Computed values

r2SCAN+rVV10 and r2SCAN gives CaBiCuSe3 (space group P2_1/m) a strongest infrared line of 153 cm-1, a strongest infrared line's intensity of 450 km/mol, a total infrared intensity of 2202 km/mol and a highest polar longitudinal frequency of 214 cm-1.